Simulation summary

| formula | space group | system | method | shortest Zn–N bond length, q = +1 [Å] | Zn displacement from the ideal lattice site, charge state +1 [Å] | shortest Zn–N bond length, q = 0 [Å] | Zn displacement from the ideal lattice site, charge state 0 [Å] | shortest Zn–N bond length, q = -1 [Å] | Zn displacement from the ideal lattice site, charge state -1 [Å] |
|---|---|---|---|---|---|---|---|---|---|
| ordered Sc0.125Al0.875N | Cm | Zn replacing Al (ZnAl), an ordered alloy, on the 2a site with 4 N neighbours at a mean 1.91 Å | DD-RSH-CAM | 1.96 | 0.49 | 2.02 | 0.15 | 2.02 | 0.03 |